Calculated properties

the gas-phase dissociative ionization e⁻ + IrCl2(OH) → IrCl2 + OH⁺ + 2 e⁻ / PBE0-D3(BJ)//ωB97X-D3(BJ) (remark: not checked against measurements; a ground state's spin is unsure) / thermochemical threshold at 0 K 15.53 eV
Li₂Pd (space group P6/mmm, no. 191), structure optimized with r2SCAN / PBEsol (remark: the lattice has imaginary phonons at 295 K in one or more functionals) / ballistic-limit conductance per cross-sectional area, current crossing the (0001) plane 0.832 ×10¹⁵ S/m² / ballistic-limit conductance per cross-sectional area, current crossing the (101̄0) plane 0.409 ×10¹⁵ S/m² / ballistic-limit conductance per cross-sectional area, current crossing the (112̄0) plane 0.395 ×10¹⁵ S/m² / ballistic-limit conductance per cross-sectional area, current crossing the (101̄1) plane 0.716 ×10¹⁵ S/m²
amorphous HfO₂ with 6.7 OH per 100 Å² of surface, reaction [C2H3O2]* + Ru(tmm)(CO)3 → [C2H3O2]Ru(tmm)(CO)2* + CO (Ru(tmm)(CO)3 = tricarbonyl(trimethylenemethane)ruthenium) at a full inhibitor layer of acetic acid (bound by AcOH + OH* → C2H3O2* + H2O; 6.7 per nm²), supercell area of 1.19 nm² / rev-vdW-DF2//r²SCAN+rVV10 (remark: not checked against measurements; one patch of a glass that a learned potential made) / reaction energy from the separated reactants to the adsorbed products 0.65 eV / E(separated products) − E(separated reactants) 0.86 eV
otherwise H-covered 4H-SiC(0001), reaction SiCl3CH3(g) → SiCl2CH3* + Cl* (dissociative adsorption) at two neighbouring top atoms (bare Si and bare Si), surface supercell of 0.98 nm² / HSE06-D3(BJ)//r²SCAN+rVV10 (remark: not checked against measurements; a structure isn't fully relaxed; its electronic state is in doubt) / E_ads before reaction (negative = bound) -0.48 eV
decomposition of adsorbed CH₃C to adsorbed CH₃ and adsorbed atomic carbon on the W(110) surface / rev-vdW-DF2 / length of the breaking C-C bond at the TS 2.13 Å / transition-state imaginary-mode wavenumber with immobile slab atoms, sign dropped 510 1/cm / net Bader charge of the adsorbate at the transition state -1.34 e / zero-point energy correction to the forward activation energy -0.09 eV
2H-S₂W, Sb replacing W (Sb_W) / r²SCAN+rVV10 with HSE06 band edges (remark: such peaks were too low in GaN; this method missed its lab check on levels) / luminescence peak if a centre of charge 0 captures an electron radiatively 1.19 eV
wurtzite ZnO with Li on 4.17% of the cation sites and Ga on 4.17% of the cation sites, stress-free, one quasi-random Zn44Li2Ga2O48 cell / HSE06 (remark: not checked against measurements) / a 3.244 Å / lattice constant c 5.207 Å
H₂O on clean GaN(101̄0), coverage 1.01 per nm², reacted: split into OH (on Ga) and H (on N), 1 O-H bond opened / r²SCAN+rVV10 / nonlocal correlation contribution to the adsorption energy (dispersion) -0.10 eV
organosilicate glass (SiCOH) with CH2 as a quarter of its bridges (modelled as Si32C16O48H32), reaction Si-C + H2 → Si-H + H-C of one molecule with one Si-C bond, at one 1.86 Å bond picked for a low transition state, with the attacked Si bonded to 1 O and 3 C, and the leaving C to 2 H and 2 Si at angles of 99°, 107° and 132° to the bond / r²SCAN on r²SCAN+rVV10 geometries (remark: not checked against measurements; the glass is a bond-switching model) / pre-reaction complex (PRC) formation energy from the free gas molecule and the empty glass host 0.09 eV
α-cristobalite SiO₂(101) surface with 4.9 single silanol groups per nm², C atom (in C7H13HfN2; bonded to 3 H and N; one of 2 alike) of the adsorbed product of the step O-Hf(C5H5)(NMe2)2* + NH3 → O-Hf(C5H5)(NH2)(NMe2)* + HNMe2 (earlier: HfCp(NMe2)3 binds at O-H and loses NMe2 as HNMe2), coverage 0.61 × 10¹⁴ cm⁻² / r²SCAN+rVV10 (remark: the product may have lower forms) / shortest C–H bond 1.09 Å / longest C-H bond distance 1.10 Å / bond distance R(C–N) 1.45 Å / vertical position with respect to the top non-H surface atom prior to adsorption 2.8 Å
Si dangling bond with three Si back-bonds near the SiO₂/Si₀.₇₅Ge₀.₂₅(001) interface, the Si₀.₇₅Ge₀.₂₅ strained to Si, 0.8 Å into the Si0.75Ge0.25 from interface 2, total charge +1, reaction: Si-H + H on an anion → bare Si + H2 / r²SCAN + harmonic transition-state theory (remark: one path at one site in one model; the H2 is bound to the site; only H's modes are counted; no tunnelling; the same calculation in HSE06 missed its lab check) / ratio of reverse rate constants for H and D, kr(H)/kr(D), at 125 °C 1.8 / ratio of reverse rate constants for H and D, kr(H)/kr(D), at 400 °C 1.8
LiF-loss channel in gas-phase electron ionization of (LiF)2 yielding LiF⁺ and 2 electrons / r²SCAN-D4//ωB97X-D3(BJ) (remark: not checked against measurements) / thermochemical threshold at 0 K 13.48 eV